Computed values

1. Th₆N₅(111̄) surface (C2/m, #12): r2SCAN WF 2.78 eV
2. Ba₃ZnO₄ (P2₁/m, #11): r2SCAN ΔEf -2.48 eV per atom
3. Rb2SiAs2 (Ibam): r²SCAN+rVV10 theoretical density 3.66 g/cm3, ΔE vs. competing phases -93 meV atom⁻¹, atomization energy per atom 3.10 eV per atom
4. ordered ZnTe₀.₂₅S₀.₇₅ (P4̄3m, #215): r²SCAN+rVV10 B0 71 GPa
5. W3Al8 (C2/m): r2SCAN volume per atom 14.9 Å^3/atom
6. Hf₄GaC₃ (P6₃/mmc, #194): linear response in r²SCAN λe-ph 0.29
7. SnS₂ (stannic sulfide) (I4̄2d, #122): Kwant, on bands from HSE06 with spin-orbit coupling (remark: or more) zero-bias tunneling resistance 5 log₁₀ of Ω cm²
8. NbSi₂ (niobium disilicide) (Cmcm, #63): r2SCAN current spin polarisation (positive for majority spin) 0.00 %, lowest intraband plasma frequency over all polarization directions 3.63 eV, intraband plasma frequency maximised over crystal directions 4.45 eV, resistivity × mean free path (ρλ) 15.5 10⁻¹⁶ Ω m², product of bulk resistivity and mean free path along the most favourable axis 13.4 10⁻¹⁶ Ω m², resistivity scaling figure of merit ρ0 × λ (worst axis) 19.3 10⁻¹⁶ Ω m²
9. orthorhombic Y₂TiO₅ (Pnma, #62), temperature: 300, grain: 1: Boltzmann equation in the hybrid HSE06 average lattice thermal conductivity at 300 K from the Boltzmann transport equation (HSE06) 7.28 W/(m K), κL along the lowest-κ direction at 300 K (HSE06, BTE) 5.78 W/(m K), ratio of maximum to minimum directional lattice thermal conductivity at 300 K from the Boltzmann transport equation with HSE06 1.69, mean ratio of phonon linewidth to phonon frequency at 300 K from the Boltzmann equation with HSE06 force constants 2.11 %, wave-like tunneling fraction of κL at 300 K from the Boltzmann transport equation with HSE06 8.21 %, orientationally averaged lattice thermal conductivity κ_lat with grain-boundary scattering (d = 1 nm, T = 300 K, HSE06-BTE) 1.22 W/(m K)
10. corundum-type Mg₄Nb₂O₉: r2SCAN ion-clamped dielectric constant (r²SCAN) 3.80
11. Sc2Al3 (Fdd2), (311) surface: r2SCAN surface energy per unit area 1.51 J m-2
12. B2 NiAl (Pm-3m): r²SCAN, Reuss's bound at 300 K bulk modulus in the Reuss approximation at T = 300 K from the r2SCAN meta-GGA 168.3 GPa [experimental value: bulk modulus 166 GPa]
13. Fe₄CoGe (P4/mmm, #123): PBEsol maximum local magnetic moment 2.69 Bohr magnetons, magnetization 0.00 T, absolute value of the spin polarization at EF 0.00 %, FM stabilisation energy against the most favourable competing order -9 meV per magnetic atom
14. In4BiP3 (Amm2): Boltzmann equation in r²SCAN+rVV10 relative coherence contribution to the lattice thermal conductivity at 300 K (BTE, r2SCAN) 0.75 %, average phonon linewidth-to-frequency ratio at 300 K from the Boltzmann transport equation with r2SCAN 0.83 %
15. ordered InAs₀.₅P₀.₅ (P4̄m2, #115): r2SCAN magnetization M 0.00 μ_B/atom
16. YZrB₄ (P6/mmm, #191): r2SCAN theoretical density 5.55 g/cm3, ΔE vs. competing phases -6 meV atom⁻¹, atomization energy per atom 6.61 eV per atom, density of states at the Fermi level 0.23 per eV per atom